| Compound | Symmetry | System | Method | Surface formation energy [J m-2] |
|---|---|---|---|---|
| Cs$_{2}$Ba$_{4}$CuZn$_{4}$Si$_{29}$(112) surface | I$\bar{4}$, No. 82 | - | r2SCAN | 0.92 |
| CdInCl$_{3}$ (cadmium indium chloride) | Pnma, No. 62 | (101) slab | r2SCAN+rVV10 | 0.26 |
| Hf16AgC12S8 | P2/m | (001) surface | r2SCAN | 0.05 |
| Sr3LuScO6 | Cmcm | (111) surface | r2SCAN | 0.80 |